First-principles data

Formula  Symmetry  Method  Speed of sound (shear waves, polycrystal) [km/s]  Θ_D (elastic) [K]
GaAl2SbP2  Cm  GGA-PBEsol  3.299  385.0
B5N3PAs  Imm2  GGA-PBEsol  7.277  1179
intermetallic NbVNi2  Imma  PET-OMat-S (machine-learned potential)  2.478  350.2
intermetallic Ni5Au  P4/mmm  GGA-PBEsol  2.593  382.9
tantalum tungsten germanide (TaWGe2)  Pm  HSE  2.165  285.1
Zn2Cd2SSeTe2  Fmm2  MACE-MPA-0 (machine-learned potential)  1.825  198.7
Mg2Hg4Se3S3  P1  PET-OMAD-S (machine-learned potential)  1.491  169.2
indium gallium aluminum phosphide (InGa4AlP6)  P3m1  GGA-PBEsol  3.421  410.2
AlB2N3  Imm2  GGA-PBEsol  7.912  1345
intermetallic PdPt3Al8  Pm-3m  PET-OMAD-S (machine-learned potential)  2.495  324.1
MgCd2Zn2O5  Imm2  r²SCAN  2.217  314.2
La7YSe12  C2  GGA-PBEsol  1.896  196.0
Mg2Hg2RhNi  C2  PET-OMat-S (machine-learned potential)  2.130  260.5
Cd3HgZnSTe4  Cm  Stillinger-Weber (force field)  1.788  190.3
Hf2NbIrO8  Cmm2  GGA-PBEsol  3.001  440.3
Cu2CdSiS2Te2  C2  GGA-PBEsol  2.200  259.8
cesium potassium bismuth oxide (CsKBi2O4)  C2  MACE-MPA-0 (machine-learned potential)  1.150  131.6
Mg2Sb2S4BrCl  Cm  PET-OMAD-S (machine-learned potential)  2.413  283.1
SrPbHf2S6  Imm2  r²SCAN  2.326  270.5
intermetallic Hf2ZrIr6Pt3  C2/m  SevenNet-0 (machine-learned potential)  1.696  227.2
SrCa3N2Br2  Pm  GGA-PBEsol  3.005  360.3
BaSI  Immm  GGA-PBEsol  1.278  127.5
Co3IrSb4Te4  R3  SevenNet-0 (machine-learned potential)  1.871  226.5
intermetallic HfTaAl2  Cmmm  r²SCAN  2.789  356.3